Simulation summary

Formula; Case; Functional; Remark; Coverage-induced shift of the transition-state energy from its clean-surface value, both relative to the gas phase [eV]
dissociation of adsorbed SiH(CH3)3 to adsorbed SiH(CH3)2 and CH3 on the Mo(110) surface with (CH3)3CN preadsorbed at a coverage of 2.9 nm⁻²; cell cross-section 1.75 nm^2; r2SCAN+rVV10//rev-vdW-DF2; "the same calculation in rev-vdW-DF2 missed its lab check on clean surfaces' barriers; only an estimate, as no saddle converged; the clean surface's cell may differ in width"; 0.29